Computed values

compound; space group; system; method; remark; result; measured
Mg2AgZnHg2 intermetallic; C2/m, No. 12; -; hybrid DFT (HSE06); -; "density of states within about 0.4 eV of the Fermi energy 0.246 states/eV per atom; modulus of rigidity (Hill average) 25.90 GPa; Young's modulus (Voigt–Reuss–Hill average) 68.40 GPa; largest normal-mode wavenumber at the simulation cell's Brillouin-zone center 222.6 1/cm; ν_H 0.321; v_L (polycrystal) 3.391 km/s"; -
Ta10ZrV intermetallic; C2/m, No. 12; -; AM05; -; density of states within about 0.4 eV of the Fermi energy 1.420 states/eV per atom; -
hafnium titanium bismuth antimonide Hf2Ti2BiSb; I4mm, No. 107; -; DFT (PBEsol); -; density of states within about 0.4 eV of the Fermi energy 0.704 states/eV per atom; -
barium hafnium titanium phosphide Ba3Hf2TiP6; C2/m, No. 12; -; hybrid DFT (HSE06); -; "density of states within about 0.4 eV of the Fermi energy 0.121 states/eV per atom; largest normal-mode wavenumber at the simulation cell's Brillouin-zone center 324.0 1/cm; ΔH_mix relative to BaTiP2 (R-3m) and BaHfP2 (R-3m) 9.493 meV per atom"; -
In3S2Sb; Fmmm, No. 69; -; revTPSS; -; density of states within about 0.4 eV of the Fermi energy 0.315 states/eV per atom; -
LaPtSn intermetallic; P-6m2, No. 187; -; hybrid DFT (HSE06); -; "density of states within about 0.4 eV of the Fermi energy 0.381 states/eV per atom; largest normal-mode wavenumber at the simulation cell's Brillouin-zone center 186.7 1/cm"; -
Bi2S3SbSc6; C2/m, No. 12; +0.8% uniaxial strain along [010]; HISS; -; "density of states within about 0.4 eV of the Fermi energy 0.359 states/eV per atom; strain energy 0.516 meV per atom; uniaxial tensile stress (negative in compression) 0.911 GPa"; -
MnRh intermetallic; Pmma, No. 51; -; DFT (r2SCAN); doubtful: it relaxed to a cell whose proportions differ from the given one's by over 8%; "density of states within about 0.4 eV of the Fermi energy 0.867 states/eV per atom; largest normal-mode wavenumber at the simulation cell's Brillouin-zone center 251.6 1/cm; max. atomic spin moment m_s 3.931 Bohr magnetons"; MnRh (tetragonal CuAu (L1_0) type, P4/mmm): ordered moment 2.3 μB (for Mn, 77 K, neutron diffraction)
Ge2P4Si; Fd-3m, No. 227; -; DFT (r2SCAN); -; "density of states within about 0.4 eV of the Fermi energy 0.440 states/eV per atom; largest normal-mode wavenumber at the simulation cell's Brillouin-zone center 389.9 1/cm; ΔH_mix relative to Ge3P4 (Fd-3m) and Si3P4 (Fd-3m) 46.62 meV per atom"; -
TaPt2Se5Te; Cm; -; HSE06+D3(BJ); -; density of states within about 0.4 eV of the Fermi energy 0.206 states/eV per atom; -
zinc tin sulfide ZnSnS2; Pmc2_1, No. 26; -; rVV10; -; "density of states within about 0.4 eV of the Fermi energy 0.030 states/eV per atom; modulus of rigidity (Hill average) 14.50 GPa; Young's modulus (Voigt–Reuss–Hill average) 35.98 GPa; largest normal-mode wavenumber at the simulation cell's Brillouin-zone center 309.4 1/cm; ν_H 0.240"; -
La2MnCoSi6; Amm2; -; r2SCAN+rVV10; -; "density of states within about 0.4 eV of the Fermi energy 0.436 states/eV per atom; ΔH_mix relative to LaMnSi3 (I4mm) and LaCoSi3 (I4mm) -5.460 meV per atom"; -